Calculated properties

Formula, Space group, Case, Method, Remark, Result
Ta5V, P4/mmm, -, PET-OMat-S (machine-learned potential), without LO-TO splitting, highest zone-center phonon 191 cm-1
Sr2NiCuAs2, P-6m2, on the lattice of Sr2NiCuP2, DFT-r2SCAN, doubtful, resistivity from phonons at 300 K (along c) 1880 μΩ cm
Au₂KRbSe₂, "P3̄m1, No. 164", -, optPBE-vdW, -, shear modulus (Hill average) 13.34 GPa; Young's modulus (Hill average) 35.22 GPa; elastic constant C11 72.99 GPa; elastic constant C12 51.76 GPa; elastic constant C13 12.80 GPa; elastic constant C33 35.02 GPa
B2 AlRh, "Pm3̄m, No. 221", "+2% biaxial strain in the (111) plane, other dimensions held", optPBE-vdW, -, "density of states within about 0.2 eV of the Fermi level 0.386 states/eV per atom; mean Fermi velocity 4.624 10⁵ m/s; energy relative to the unstrained cell 13.78 meV/atom; mean in-plane stress, positive in tension 8.005 GPa"
Li2Zn2PSb, R3m, -, DFT (LDA), -, volume 17.4 Å³/atom
AsIn₅O₂P₂S, "Pmm2, No. 25", -, MACE-MPA-0+D3(BJ) (machine-learned potential), -, highest zone-centre vibration of the computed cell 474.9 cm⁻¹
CTiW, "P3̄m1, No. 164", -, DFT-r2SCAN, -, "resistivity times mean free path, ρλ (along c) 20.19 10⁻¹⁶ Ω m²"
AsCdPbSb, "Cc, No. 9", -, DFT-r2SCAN, -, lowest optical phonon at the zone centre (negative if imaginary) 32.23 cm⁻¹